Within PW91, Fe9Pt2Pd [P4/mmm, no. 123] (remark: doubtful: it includes the strain energy of another functional's geometry) is found to have an enthalpy of formation of -0.02 eV per atom.

Within PBEsol, ordered Ta0.5Nb0.5Co2 [P-6m2, no. 187] is found to have an enthalpy of formation of -0.23 eV per atom.

Ti3S2Se4 [P-3m1, no. 164] was studied in RPBE (remark: doubtful: it includes the strain energy of another functional's geometry), where its enthalpy of formation equals -1.05 eV per atom.

Within SevenNet-0 (machine-learned potential), W3GeV5 [Fmm2] is found to have an enthalpy of formation of -0.17 eV per atom.

ordered Ga0.5Al0.5Sb [C2/m, no. 12] was studied in PBE, where its enthalpy of formation equals 0.04 eV per atom.

Within PBEsol, Pb3Sn2S5 [C2/m, no. 12] is found to have an enthalpy of formation of -0.52 eV per atom.

Within LDA, Al3BP2As2 [Pmm2, no. 25] is found to have an enthalpy of formation of -0.31 eV per atom.

Within LDA, HfSO5 [Pnma] (remark: doubtful: it includes the strain energy of another functional's geometry) is found to have an enthalpy of formation of -2.65 eV per atom.